Computed values

Be3 Ge4 Mg1 P8 [No. 5], -0.75% biaxial strain in the (001) plane; HSE; a: 7.417 Å; unit-cell parameter b: 10.49 Å; lattice constant c: 7.513 Å; theoretical density: 3.349 g/cm^3; mean nearest-neighbour distance: 2.220 Å; distance from phosphorus to the closest atom in its first coordination shell: 2.139 Å
BaSrAgP [F-43m]; AM05; min. optical phonon freq. at Γ (imag. as negative): 91.05 1/cm
Hf1 In1 Zr2 [No. 123]; OFR2; DOS near E$_{F}$ (about ±0.2 eV): 0.800 states/eV per atom
C$_{4}$H$_{4}$I$_{2}$ [No. 2]; rVV10; formation energy from the elements: 0.0 eV per atom
tetragonal Mo2B [I4/mcm], +0.5% uniaxial strain along [001]; PET-OMAD-S (machine-learned potential); E$_{strain}$: 0.273 meV atom⁻¹; longitudinal stress in uniaxial tension (+) or compression (−): 1.448 GPa
As1 Np1 Te1 [No. 129], +3% uniaxial strain along [001]; GGA-PBEsol; a: 4.019 Å; lattice constant c: 8.955 Å; theoretical density: 10.09 g/cm^3; mean nearest-neighbour distance: 2.963 Å; distance from arsenic to the closest atom in its first coordination shell: 2.842 Å; longest center-to-vertex distance in the As coordination polyhedron: 2.992 Å; vs expt.: unstrained As1 Np1 Te1 (ZrSiS type, P4/nmm): a = 4.23, c = 8.982 Å
Mg2 O4 S1 [No. 13]; r²SCAN+D3(BJ); formation energy from the elements: -1.7 eV per atom
C$_{12}$H$_{14}$N$_{4}$O$_{6}$Zn [No. 2], at 2 GPa; HSE06+D3(BJ); calculated VBM–CBM gap: 3.9 eV